Simulation summary

Formula & System & Theory & Remark & ΔE$_{seg}$ for the lowest-energy segregation site, bulk CoSi$_2$ substitutional reference (negative = attractive) [eV] \\
\hline
W substituting for Si at the Σ11 (113)[1-10] symmetric tilt grain boundary in fluorite CoSi2 & one solute atom per 0.94 nm² & PBEsol & not checked against measurements & -0.24 \\